Formula & System & Method & Remark & Vibrational frequency in the harmonic approximation [cm-1] \\
\hline
a-SiO2 surface at a coverage of 4.1 OH/nm² & band of the bend of OH bonded to Si (mixed with the motion of the slab's own bonds; the 3rd highest in wavenumber of 3 such; one mode per cell) at the reacting site before the step O-H* + SiMe2(NMe2)2 → O-SiMe(NMe2)2* + CH4, lateral cell size 1.5 nm² & r2SCAN+rVV10 & such values missed their lab check in r2SCAN+rVV10; one small patch, and a learned potential made the glass; less sure, as it couples to atoms that were held & 832 \\